crystal & symmetry & system & functional & remark & result \\
\hline
Zr$_{8}$C$_{4}$N & R$\bar{3}$m, rhombohedral & - & r2SCAN & - & volumetric mass density 6.39 g/cm^3; decomposition energy (negative if stable) 24 meV/atom; energy of cohesion 7.21 eV/atom; electronic DOS g(E$_{F}$) 0.28 per eV per atom \\
CrO(PO$_{4}$) & Pnma, orthorhombic & - & HSE06 & - & calculated bandgap 3.14 eV \\
potassium tin oxide (KSnO$_{2}$) & P2$_{1}$/c, monoclinic & (001) surface & r²SCAN+rVV10 & - & surface energy 0.31 J/m² \\
barium manganate(V) & R$\bar{3}$m, rhombohedral & - & r2SCAN & - & max. atomic moment 1.44 μ_B; saturation magnetic polarisation J$_{s}$ 0.00 T; energy gain of the FM state over the most stable alternative spin configuration -3 meV per magnetic atom \\
SrCaLaBiO6 & Pc & - & an optimally tuned hybrid (PBE-based, with a spin-orbit correction) & - & excess of the minimum direct energy gap over E$_{g}$ as predicted by the optimally tuned hybrid 0.21 eV \\
cobalt indium oxide (Co$_{3}$In$_{2}$O$_{8}$) & C2/m, monoclinic & - & r2SCAN & the magnetic order is undecided & net spin moment 0.08 μB per atom \\
HfCuSiAs & P4/nmm, tetragonal & (111) surface & PBEsol & - & WF 4.39 eV \\
ordered HgTe$_{0.75}$Se$_{0.25}$ & P$\bar{4}$m2, tetragonal & - & r²SCAN+rVV10 & - & light transmittance τ$_{v}$ of a layer of thickness 10 nm under daylight illumination 39 %; −Re(ε)/Im(ε) at a wavelength of 633 nm 0.00; R at 633 nm 39 %; reflectivity difference ΔR between polarisations at λ = 633 nm 2 points; redness minus yellowness (a* − b*) -3.5 \\
Sc$_{7}$Al$_{3}$ intermetallic & Immm, orthorhombic & - & PBEsol & - & formation enthalpy -0.31 eV/atom \\
NiAs-type PtSn & P6$_{3}$/mmc, hexagonal & (20$\bar{2}$1) surface & r2SCAN & - & surface energy 1.18 J/m² \\
gadolinium iron carbide (Gd$_{2}$Fe$_{17}$C$_{3}$) & R$\bar{3}$m, rhombohedral & - & r²SCAN+DMFT at 600 K with a fixed double counting, paramagnetic, with an assumed rate for phonons & - & ρ$_{DMFT}$(600 K) 105 micro-ohm cm; S(600 K) from paramagnetic DMFT -1 μV/K \\
lanthanum yttrium sulfide (LaY$_{3}$S$_{6}$) & R$\bar{3}$, rhombohedral & - & r2SCAN & - & ε$_{∞}$ (r2SCAN) 5.41 \\